SrZn₆Ga₄ intermetallic (space group P6̄m2, no. 187) by r2SCAN meta-GGA => resistivity × MFP, worst axis 19.6 ×10⁻¹⁶ Ω m²
Y2ScAuC (space group P4/mmm) by r2SCAN meta-GGA => resistivity × MFP, worst axis 21.5 ×10⁻¹⁶ Ω m², current spin polarization 1 %
MgAg₁₄Sb (magnesium silver antimonide) (space group Amm2, no. 38) by r2SCAN meta-GGA => resistivity × MFP, worst axis 20.4 ×10⁻¹⁶ Ω m²
KAg₂IrF₈ (potassium silver iridium fluoride) (space group P2/m, no. 10) by r2SCAN meta-GGA => resistivity × MFP, worst axis 903 ×10⁻¹⁶ Ω m², current spin polarization -100 %